Calculated properties

formula, symmetry, theory, remark, formation energy [eV per atom]
ZrPd2RuSi4, Pm, DFT (PBEsol), -, -0.59
Ge5Se5S, Cm, DFT (PBEsol), -, -0.23
SrFeAl2, Cmcm, SCAN+rVV10, not the ground state; doubtful: it includes the strain energy of another functional's geometry, -0.14
Ca2In, P-62m, optB88-vdW, doubtful: it includes the strain energy of another functional's geometry, -0.42
TaCo3, R-3m, PET-OMat-S (machine-learned potential), -, -0.25
HfBi, P63/mmc, rVV10, -, 0.09
antiperovskite La3InO, Pm-3m, DFT (r2SCAN), -, -1.63
TaCu3, Fm-3m, rSCAN, doubtful: it includes the strain energy of another functional's geometry, 0.12
Pd6Ag2B, Fm-3m, MACE-MPA-0 (machine-learned potential), -, -0.19
Ti2Pd3NiGe3, Amm2, SevenNet-l3i5 (machine-learned potential), -, -0.55
Ba4Hf3SnO12, P4/mmm, DFT (r2SCAN), -, -3.45
ZrFeGa5, P4/mmm, revTPSS, doubtful: it includes the strain energy of another functional's geometry, -0.45